Computed values

| formula | space group | system | method | remark | ¹⁴N isotropic hyperfine coupling constant [MHz] | ¹⁴N anisotropic hyperfine constant b (A∥ = a + 2b) [MHz] |
|---|---|---|---|---|---|---|
| wurtzite AlN | P63mc | Sc on Al's site next to a vacancy of N, charge -2, spin 1/2, about C1 symmetry, nucleus: N with 4 Al at 1.86 to 1.97 Å, 3.53 Å from the atom with the most spin | r2SCAN on HSE06 geometries | in a test radical the isotropic part was over 25% off the all-electron value | 28.8 | 2.40 |